ordered Ba0.5Sr0.5Zn2Bi2 (space group P4/mmm, #123), superlattice with a 1 + 1 repeat; hybrid DFT (HSE06); near-Fermi-level density of states (DOS, window half-width ≈ 0.4 eV): 0.232 states/eV per atom
Sc2GeTe (space group R-3m, #166); GAM; near-Fermi-level density of states (DOS, window half-width ≈ 0.4 eV): 0.325 states/eV per atom